{"compound": "Mg3Au2Zn", "space_group": "P4/mmm", "system": "(110) surface, 11.7 Å film", "method": "PBEsol", "DOS within ~0.2 eV of E_F [states/eV per atom]": 0.326}
{"compound": "LaPdAuSn2", "space_group": "P21/m", "system": "(010) surface, 4.6 Å film", "method": "HISS+SOC", "calculated energy band gap [eV]": 0.00}
{"compound": "Al4 Cu1 Ir2", "space_group": "R-3m, rhombohedral", "method": "PBEsol", "DOS within ~0.4 eV of E_F [states/eV per atom]": 0.282}
{"compound": "TaRuSi", "space_group": "Pnma", "system": "(010) surface, 3.8 Å film", "method": "BEEF-vdW", "DOS within ~0.2 eV of E_F [states/eV per atom]": 0.834}
{"compound": "CdGeO3", "space_group": "C2/c", "system": "(001) surface, 5.3 Å film", "method": "HSE06", "E_vac − E_CBM [eV]": 4.07}
{"compound": "Cu2InAlS4", "space_group": "I-42m", "system": "(100) surface, 13.5 Å film", "method": "WC", "E_vac − E_CBM [eV]": 3.97}
{"compound": "Au1 Cu1 Rh1 Zn1 (1 1 0) surface", "space_group": "F-43m, cubic", "system": "10.6 Å thick film", "method": "r2SCAN", "surface energy σ [J m⁻²]": 1.54}
{"compound": "S5 Ta2", "space_group": "C2/c, monoclinic", "method": "HSE06", "calculated energy band gap [eV]": 1.02}
{"compound": "SrPd4Bi2", "system": "(001) film, about 11 Å thick (on the ordered crystal's own axes), with As for the outermost Bi", "method": "N12", "calculated energy band gap [eV]": 0.00}
{"compound": "L21 VNi2Al", "method": "PBEsol", "DOS within ~0.2 eV of E_F [states/eV per atom]": 0.966, "mean carrier speed at the Fermi energy [10⁵ m/s]": 2.314}
{"compound": "GaBNP", "space_group": "C2/m", "system": "sheet, 3 layers", "method": "HISS+SOC", "remark": "doubtful: the k-points may have missed a band edge, or a crossing of bands", "calculated energy band gap [eV]": 2.55}
{"compound": "Ca3 Ga3 Ni2", "space_group": "P2_1/m, monoclinic", "system": "Hf_Ca defect (9-fold site), 1 of 12 replaced", "method": "r2SCAN", "cell parameter a [Å]": 4.164, "cell parameter along the b axis [Å]": 14.65, "c lattice constant [Å]": 5.697, "doped-site bond distance d_avg, averaged over the 9 nearest neighbours [Å]": 2.941, "volume change per atom [%]": -2.271}